Simulation summary

Formula, Theory, E_b [eV], log₁₀(ΔV_th/mV), Decimal logarithm of the gate current per unit area in amperes per square centimetre, log₁₀ of the random telegraph signal (RTS) noise in µV
"HfO2:Zr (3.2 nm, uncomplexed Zr) on SiO2 (1.4 nm)", "VASP (PBEsol, Makov-Payne)", 0.000, -0.773, -4.05, 2.31